{"formula": "cubic ZrN (zirconium mononitride)", "sg": "Fm3̄m", "case": "Tiᵢ diffusion", "xc": "r²SCAN", "net Bader charge of the Ti atom in the transition state [e]": 1.04, "Ti magnetic moment at the saddle point [μB]": 0.0, "relaxation volume at the saddle point [Å³]": 21.1, "closest Ti-N contact in the saddle-point configuration [Å]": 1.93, "closest Ti-Zr contact in the saddle-point configuration [Å]": 2.10}
{"formula": "clean Si(100)-p(2×2) with buckled dimers", "case": "Ti atom (bonded to 4 N, and to 2 Si of the surface) of intact adsorbed Ti(NMe2)4, areal coverage of 0.85 per square nanometer", "xc": "r2SCAN on r2SCAN+rVV10 geometries", "remark": "partly dissociated, with a bond stretched by over 18%", "ground-state q_Bader(Ti) [e]": 1.93}
{"formula": "(111)-oriented TiN with O on every N site of the next growth layer and H attached to one of every three such O atoms", "case": "surface Ti atom (bonded to 6 N; 3.6 Å below the surface's top heavy atom; one of 12 alike)", "xc": "r2SCAN on r2SCAN+rVV10 geometries", "remark": "an idealized termination", "ground-state q_Bader(Ti) [e]": 1.76, "net Bader charge of the core-ionized titanium atom, core-hole charge included [e]": 1.39, "range of initial-state Ti 2p3/2 core-level shifts among like atoms (max − min) [eV]": 0.16}
{"formula": "RuAl", "sg": "Pm-3m", "case": "Ti on Al's site", "xc": "r²SCAN", "net Bader charge of titanium [e]": 1.49, "μ(Ti) [μB]": 0.0, "Ω_rel [Å³]": 2.3, "minimum Ti-Ru distance [Å]": 2.60, "minimum Ti-Al distance [Å]": 2.98}
{"formula": "pristine (001) facet of C54-type TiSi₂", "case": "surface Ti atom (bonded to 8 Si, and to N of the adsorbate; 0.2 Å above the adsorbate-free surface's top heavy atom; one of 3 alike) beside reacted Ta(NMe2)5 (split into C8H24N4Ta (on Si and Ti) and C2H6N (on Ti)), areal coverage of 0.64 per square nanometer", "xc": "r2SCAN on r2SCAN+rVV10 geometries", "remark": "the thin slab distorts; the surface is metastable, as it has a lower form; other products may be lower", "ground-state q_Bader(Ti) [e]": 1.44, "net Bader charge of the core-ionized titanium atom, core-hole charge included [e]": 1.04, "range of initial-state Ti 2p3/2 core-level shifts among like atoms (max − min) [eV]": 0.21}
{"formula": "cubic Ir (iridium)", "sg": "Fm3̄m", "case": "vacancy-mediated migration of Ti, occupying the Ir lattice site, associated with a missing Ir atom", "xc": "r²SCAN", "titanium Bader net charge in the minimum-energy state [e]": 1.62, "Ti magnetic moment in the lowest-energy configuration [μB]": 0.0, "ΔV_rel (ground state) [Å³]": -4.7, "shortest Ti-Ir distance in the lowest-energy state [Å]": 2.70}
{"formula": "rutile TiO2", "sg": "P42/mnm", "case": "Hf on Ti's site, charge 0, atom: Ti with 6 O at 1.92 to 2.01 Å, 3.0 Å from the defect", "xc": "r²SCAN", "Ti Bader charge q (ground state) [e]": 2.33, "change in Ti Bader charge relative to the perfect crystal [e]": -0.01}
{"formula": "(0001)-oriented α-Al₂O₃ with its surface hydroxylated to 15.3 bridging OH per nm²", "case": "Ti atom (bonded to 4 I, and to 3 O of the surface) of intact adsorbed TiI4, areal coverage of 0.73 per square nanometer", "xc": "r2SCAN on r2SCAN+rVV10 geometries", "remark": "less sure, as electrons probably drifted into a level that the hole pulls down", "net Bader charge of the core-ionized titanium atom, core-hole charge included [e]": 1.59, "number of electrons gained by the adsorbate on core-hole formation from Bader analysis, which overestimates the charge transfer": 0.35}